DFT results

formula & symmetry & system & theory & work function [eV] \\
\hline
MoSi2-type Hf2Cu(001) & I4/mmm & 5.6 Å film & DFT-PBE & 3.80 \\